Computed values

WMo2 (space group Fmmm), (111) surface, ending in half a plane of W over Mo by DFT (r2SCAN) → workfunction 4.35 eV
Ba<sub>3</sub>CaIr<sub>2</sub>O<sub>9</sub>(10-10) (space group #164), terminated by a half-occupied layer of BaCaO over 2 O by DFT (r2SCAN) → workfunction 2.58 eV